[HSE06-D3(BJ)//r²SCAN+rVV10] fluorinated anatase TiO2(001), with 4.7 terminal F per nm², etch step HF(g) → F (on 1 Ti) + H (on 1 O) (HF splitting its H-F bond, starting over Ti and O), A = 1.28 nm² per surface cell (remark: not checked against measurements; other bonds change too): reaction energy of the same dissociation from separated reactants to the lowest-energy product found (bonding may differ from the equation) = -0.79 eV
[HSE06-D3(BJ)//r²SCAN+rVV10] amorphous InGaZnO4 with an OH coverage of 6.9 nm⁻², etch step HF(g) → F (on 1 In) + H (on 1 O) (HF splitting its H-F bond, starting over Zn and O), A = 1.16 nm² per surface cell (remark: not checked against measurements; one patch of a glass that a learned potential made; other bonds change too; the surface is metastable, as it has a lower form): reaction energy of the same dissociation from separated reactants to the lowest-energy product found (bonding may differ from the equation) = -0.97 eV